Formula	Space group	Case	Theory	Remark	Result
CHNC(CH3)NC + O → CNC(CH3)NC + OH reaction with all species adsorbed on Rh(111)	-	-	optB88-vdW//rev-vdW-DF2	not checked against measurements	reaction energy E<sub>rxn</sub>, non-interacting separate adsorbates -0.03 eV
TiAlN<sub>2</sub>	I4<sub>1</sub>/amd	interstitial H (H<sub>i</sub>) diffusion, (001) in-plane diffusion, highest-lying saddle configuration, hydrogen neighboured by 1 N and 2 Ti	r²SCAN	-	Bader charge on H -0.13 e; H Bader volume 2.5 Å³
zincblende BN	-	P<sub>B</sub> defect, +2 charge state, 1 × 10²⁰ defects per cm³, excluding phonon scattering by free carriers	HSE06 (partly with r2SCAN force constants) + T-matrix and Boltzmann transport	the same calculation in r2SCAN missed its lab check on dopants that give free carriers	average defect scattering rate of 3 THz phonons from mass contrast alone 0.059 ns⁻¹; average defect scattering rate of 4 THz phonons from mass contrast alone 0.20 ns⁻¹; average defect scattering rate of 6 THz phonons from mass contrast alone 1.3 ns⁻¹; average defect scattering rate of 8 THz phonons from mass contrast alone 6.3 ns⁻¹; average defect scattering rate of 12 THz phonons from mass contrast alone 100 ns⁻¹; average defect scattering rate of 16 THz phonons from mass contrast alone 85 ns⁻¹
gas-phase dissociation AsH(iPr) → As(iPr) + H	-	-	r2SCAN-D4//ωB97X-D3(BJ)	not checked against measurements	bond dissociation energy at 0 K 2.91 eV
the reaction Al(C2H5)Br* → AlBr* + C2H5* on Al/Sc-terminated Al3Sc(111)	-	-	harmonic transition-state theory on r2SCAN+rVV10//rev-vdW-DF2	the same calculation in rev-vdW-DF2 missed its lab check on barriers	log10 of the rate constant of the forward reaction in s⁻¹ at 200 °C 0.9; log10 of the rate constant of the forward reaction in s⁻¹ at 300 °C 2.7; log10 of the rate constant of the forward reaction in s⁻¹ at 400 °C 4.1; log10 of the site-normalized backward rate constant in s⁻¹ at unit coverages, 300 °C 5.0
tetragonal P42/nmc HfO<sub>2</sub> with Ce substituting 18.8% of the cations	-	zero pressure, one Hf<sub>26</sub>Ce<sub>6</sub>O<sub>64</sub> SQS	r²SCAN	not checked against measurements; the tetragonal cell is distorted, and is tetragonal only on average	direction-averaged optical permittivity 5.20
surface-chlorinated monoclinic HfO<sub>2</sub>(-111) (Cl coverage: 9.2 atoms/nm²)	-	reaction Hf(hfac)4* → Hf vacancy + Hf(hfac)4(g) at a top Hf atom (originally bonded to 4 O and 3 Cl), 1.31 nm² surface cell	rev-vdW-DF2//r2SCAN+rVV10	not checked against measurements; crowded by its periodic images; includes the strain of a crowded layer; may include a rearrangement of the surface	E<sub>des</sub> of the etch product 1.19 eV
reaction Al(acac)Cl2* → Al(acac)Cl* + Cl* on Al-terminated θ-CuAl2(001)	-	acac: acetylacetonate	optB88-vdW//rev-vdW-DF2	the same calculation in rev-vdW-DF2 missed its lab check; an adsorbate has partly split	E<sub>a</sub> from the adsorbed reactant 0.30 eV
gaseous SiH3(SH)	-	name: (sulfanyl)silane	r2SCAN-D4//ωB97X-D3(BJ)	not checked against measurements	vertical ionization energy 9.78 eV; first adiabatic ionization energy 9.56 eV
[Fe(C<sub>3</sub>H<sub>5</sub>O<sub>3</sub>)(H<sub>2</sub>O)<sub>4</sub>]²⁺(aq)	-	octahedral, sextet, ligand bound by 1 alcohol O and 1 carboxyl O, protonated at carboxyl O; ligand, in any protonation state: L-lactate	B3LYP-D4/C-PCM with 12 explicit outer waters	-	mean bond length from Fe to the ligand's alcohol O 1.893 Å; avg. d(Fe–O_carboxyl) 2.073 Å; mean iron–oxygen distance for inner-sphere water ligands 2.084 Å; number of hydrogen bonds donated to outer-sphere water molecules 9; H-bond count with outer waters (solute as acceptor) 4
diamond cubic Si	Fd-3m	interstitial Zn, charge +1, 1 unpaired electron, no free-carrier scattering, 1e20 defects/cm³, 300 K, relaxation-time approximation	HSE06 (partly with r2SCAN force constants) + T-matrix and Boltzmann transport	the same calculation in r2SCAN missed its lab check on dopants that give free carriers; leaves out scattering by the defect's spin or reorientation	ν at 50% cumulative κ<sub>L</sub> 1.5 THz; phonon mean free path (MFP) at which cumulative κ reaches 50% of the total 1500 nm
Zr<sub>2</sub>CuGe<sub>4</sub>	Cmcm	r2SCAN-optimized geometry with lattice parameters c < a < b	PBEsol + Boltzmann transport with a constant relaxation time	the same calculation in r2SCAN missed its lab check on Hall coefficients for a constant mean free path; so anisotropic that a polycrystal's value can lie far from the mean	ordinary low-field Hall coefficient R<sub>H</sub> for B ∥ a at 295 K (negative for electrons) 10.0 ×10⁻¹⁰ m³/C; ordinary Hall coefficient R<sub>0</sub> at 295 K in a weak field parallel to b (negative for electron-like carriers) 1.13 ×10⁻¹⁰ m³/C; ordinary Hall coefficient R<sub>0</sub> in the low-field limit (T = 295 K, H ∥ c, negative for electrons) 10.2 ×10⁻¹⁰ m³/C; ordinary Hall coefficient R<sub>0</sub> in the weak-field limit at 295 K, averaged over directions (negative for electron-like carriers) 7.12 ×10⁻¹⁰ m³/C